elementary step cyclo[C(CHC)CHCHCHCHCH]* → cyclo[C(CHC)CHCCHCHCH]* + H* on the Ru(0001) surface | harmonic transition-state theory on rev-vdW-DF2 (remark: this method missed its lab check on barriers) | 200 °C forward rate constant, log10(k/s⁻¹) 5.7 | 300 °C forward rate constant, log10(k/s⁻¹) 7.0 | 400 °C forward rate constant, log10(k/s⁻¹) 7.9 | log10 of the backward rate constant in site⁻¹ s⁻¹ at 300 °C and unit coverages 8.5
dissociation of adsorbed CHC into adsorbed C2 and H on O-precovered Mo(110) (14.3 O atoms per nm²), 1.12 nm² cell | harmonic transition-state theory on RPBE//rev-vdW-DF2 (remark: the surface itself rearranges; the layer rearranges into a higher form than its reference, and a lower one may exist; the search may have missed a lower arrangement of the layer; no saddle, and the path may rise further) | 200 °C forward rate constant, log10(k/s⁻¹) -9.4 | 300 °C forward rate constant, log10(k/s⁻¹) -5.5 | 400 °C forward rate constant, log10(k/s⁻¹) -2.8
decomposition of surface-bound Rh(CH2CHCH2)3 to surface-bound Rh(CH2CHCH2)2(CH2CHCH) and hydrogen adatom on Rh(111) | harmonic transition-state theory on RPBE//rev-vdW-DF2 (remark: it probably has a faster way to split; the reactant is unbound in this method, so this means little) | 200 °C forward rate constant, log10(k/s⁻¹) 5.6 | 300 °C forward rate constant, log10(k/s⁻¹) 6.9 | 400 °C forward rate constant, log10(k/s⁻¹) 7.8
reaction Ir(acac)3* + H* → Ir(acac)2* + Hacac* on Ir(211), Hacac: acetylacetone (enol), acac: acetylacetonate | harmonic transition-state theory on optB88-vdW//rev-vdW-DF2 (remark: the same calculation in rev-vdW-DF2 missed its lab check on barriers; the path may rise further; only an estimate, as no saddle converged) | log10 of the forward rate constant in s⁻¹ at 200 °C, per site at unit coverages -7.8 | log10 of the forward rate constant in s⁻¹ at 300 °C, per site at unit coverages -3.9 | log10 of the forward rate constant in s⁻¹ at 400 °C, per site at unit coverages -1.2 | log10 of the backward rate constant in site⁻¹ s⁻¹ at 300 °C and unit coverages -25.2